Computed values

r2SCAN with HSE06 band edges predicts that NiAl on AlN(000-1) (remark: this method failed its lab check) has a Schottky barrier Φn of 2.13 eV and a Schottky barrier Φp of 3.48 eV.
r2SCAN with HSE06 band edges gives the La5Si3–Si(111) interface, with O segregation (remark: this method failed its lab check) a Schottky barrier Φn of 0.50 eV and a Schottky barrier Φp of 0.62 eV.
r2SCAN+rVV10 with HSE06 band edges gives SrH2(001) [Pnma] on a ZrSe2(0001) [P-3m1] substrate a valence-band offset (SrH2 minus ZrSe2) of 0.20 eV and a conduction-band offset (SrH2 minus ZrSe2) of 3.57 eV.
r2SCAN+rVV10 with HSE06 band edges gives a CuZn(110) contact to monolayer arsenene (remark: this method failed a lab check: a barrier's change between two contacts, against spectra) a Schottky barrier Φn of 0.563 eV and a Schottky barrier Φp of 1.542 eV.